With DFT (r2SCAN), we obtain for GaRhNi2 (space group P4/mmm, tetragonal) a net spin moment of 0.34 μB per atom. Calculations on NaBe2AsH2 (space group P21/m) with DFT (r2SCAN) yield an energy separation between the two highest valence bands of 0.00 eV. With DFT (r2SCAN), we obtain for AlRhNiMg (space group F-43m, cubic) an average Bader charge of Mg of 1.60 e, an average Bader charge of Ni of -1.06 e, an average Bader charge of Rh of -2.25 e and an average Bader charge of Al of 1.71 e. Calculations on HfGeCl6 (space group P-31c, trigonal) with r2SCAN+rVV10 yield an energy separation between the two highest valence bands of 0.00 eV. Calculations on CuCa2TeO6 (space group P21/c, monoclinic) with DFT (r2SCAN) yield an energy above the hull (EAH) of 31 meV/atom, an E_coh per atom of 4.76 eV per atom, a volumetric mass density of 5.19 g/cm^3 and an E_form (SOC) of -2.019 eV per atom. With DFT (r2SCAN), we obtain for OsBa3O6 (space group P-1, triclinic) an atomic volume of 16.8 Å³ per atom. With r2SCAN+rVV10, we obtain for HgTlCsCl6 (space group P312, trigonal) an enthalpy of formation of -1.23 eV per atom. With DFT (r2SCAN), we obtain for Ni2Nb2GeSi (space group Pmc21, orthorhombic) a Nb 4d orbital occupancy per atom of 4.4, an E_F-referenced center of mass of the occupied Nb 4d partial DOS of -2.68 eV, a Ni 3d orbital occupancy per atom of 8.8, an E_F-referenced center of mass of the occupied Ni 3d partial DOS of -2.46 eV, a Ge 4s orbital occupancy per atom of 1.3 and an E_F-referenced center of mass of the occupied Ge 4s partial DOS of -9.93 eV. Calculations on U3MgBa4O12 (space group C2/m, monoclinic) with hybrid DFT (HSE06) yield a largest unsigned sphere-projected magnetic moment among uranium sites of 1.59 μ_B. With DFT (r2SCAN), we obtain for FeSc2C2 (space group Pnma, orthorhombic) a (ρλ)_max (worst transport axis) of 48.6 ×10⁻¹⁶ Ω m² and a degree of spin polarization of the current of 2 %. Calculations on Al2Te2BrCl (space group Cm, monoclinic) with r2SCAN+rVV10 yield an enthalpy of formation of -0.97 eV per atom. With DFT (r2SCAN), we obtain for GaPtNb6 (space group I4/mmm, tetragonal) a DOS at the Fermi level (SOC included) of 0.83 per eV per atom. With r2SCAN+U+rVV10, we obtain for VSn2NaCl8 (space group P2/m, monoclinic) an electron effective mass m_n* (density of states) of 7.6 mₑ, a CB effective density of states at 300 K of 5.2e+20 cm⁻³, a gap to the next-higher conduction band in the same spin channel of 1.17 eV, a hole effective mass of 1.3 mₑ, a hole density-of-states effective mass of 1.3 mₑ and an effective density of states in the valence band at 300 K of 3.8e+19 cm⁻³. Calculations on C17H11N3 (space group P-1) with r2SCAN+rVV10 yield an average volume of carbon atoms by Bader partitioning of 10.1 Å^3, an average volume of hydrogen atoms by Bader partitioning of 6.8 Å^3 and an average volume of nitrogen atoms by Bader partitioning of 15.8 Å^3. With r2SCAN+U+rVV10, we obtain for VBaLiCl6 (space group P312, trigonal) a magnetic moment on the vanadium atom of 1.76 μ_B. With DFT (r2SCAN), we obtain for AgPd3 (space group Imm2, orthorhombic) an atomic volume of 15.5 Å³ per atom. Calculations on MnNiI4 (space group R-3m, rhombohedral) with r2SCAN+U+rVV10 yield an average Bader charge of Ni of 0.79 e, an average Bader charge of Mn of 1.21 e and an average Bader charge of I of -0.50 e. Calculations on NpCoKN3 (space group P-1, triclinic) with DFT (r2SCAN) yield a largest local spin moment inside an integration sphere of 1.50 μ_B. With r2SCAN+rVV10, we obtain for NpCe3Rb4S8 (space group R-3m, rhombohedral) an electron effective mass m* of 0.87 mₑ. With DFT (r2SCAN), we obtain for Ru5CrNb6 (space group Cmmm, orthorhombic) a (ρλ)_max (worst transport axis) of 16.6 ×10⁻¹⁶ Ω m². Calculations on KBBr3 (space group P21/c, monoclinic) with r2SCAN+rVV10 yield an average Bader charge of K of 0.86 e, an average Bader charge of B of 1.05 e and an average Bader charge of Br of -0.63 e. With r2SCAN+U, we obtain for CoLi3O3 (space group P-1, triclinic) a Co–O nearest-neighbor distance of 1.80 Å and a Li–O nearest-neighbor distance of 1.90 Å. Calculations on Mo2WNb3 (space group Imma, orthorhombic) with DFT (r2SCAN) yield an intensity reflection coefficient at 450 nm of 56 %, an intensity reflection coefficient at 550 nm of 53 %, an intensity reflection coefficient at 633 nm of 57 % and an intensity reflection coefficient at 650 nm of 59 %. Calculations on Sn2Se3S (space group Pm, monoclinic) with r2SCAN+rVV10 shifted to the HSE06 gap yield a n(0) of 2.96, an electronic dielectric constant of 8.78, a refractive index n (λ = 589 nm) of 3.56, an optical anisotropy Δn in the long-wavelength limit of 0.095, a birefringence at 589 nm of 0.212 and a direct optical absorption onset E_onset at 1 μm⁻¹ of 1.94 eV. With r2SCAN+rVV10, we obtain for MnCu2Tl2Te4 (space group C2/m, monoclinic) a density of states at the Fermi level of 0.43 per eV per atom. Calculations on Ta4Pt5Ge5 (space group I-4) with DFT (r2SCAN) yield an in-plane (ab) hole effective mass of 6.7 mₑ and a hole eff. mass (c direction) of 0.68 mₑ. With r2SCAN+rVV10 shifted to the HSE06 gap, we obtain for H3OCl (space group R3m, rhombohedral) a n(0) of 1.60, an electronic dielectric constant of 2.58, a refractive index n (λ = 589 nm) of 1.62, an optical anisotropy Δn in the long-wavelength limit of 0.104, a birefringence at 589 nm of 0.107 and a reciprocal dispersive power of 58. Calculations on Bi2Ba6IBr3 (space group C2/m, monoclinic) with r2SCAN+rVV10 yield a Ba-5d N(E_F) per eV per Ba atom of 0.66, a Bi-6s N(E_F) per eV per Bi atom of 0.008, a Bi-6p N(E_F) per eV per Bi atom of 0.071, an I-5p N(E_F) per eV per I atom of 0.028 and a Br-4p N(E_F) per eV per Br atom of 0.030. Calculations on C15H13MnN2O4 (space group P-1, triclinic) with r2SCAN+rVV10 yield a N 2p orbital occupancy per atom of 3.4, a VBM-referenced center of mass of the occupied N 2p partial DOS of -5.14 eV, a H 1s orbital occupancy per atom of 0.7, a VBM-referenced center of mass of the occupied H 1s partial DOS of -6.09 eV, a Mn 3d orbital occupancy per atom of 5.9 and a VBM-referenced center of mass of the occupied Mn 3d partial DOS of -1.36 eV. With r2SCAN+rVV10, we obtain for C14H14B2CuN2O8S4 (space group P-1, triclinic) a net spin moment of 0.02 μB per atom. Calculations on SrIrCu (space group Imma) with DFT (r2SCAN) yield a bulk modulus of 104 GPa. With DFT (r2SCAN), we obtain for In4Mg (space group P4/mmm, tetragonal) an ε_1 at 633 nm of -42 and an imaginary part of the dielectric constant at a wavelength of 633 nm of 14.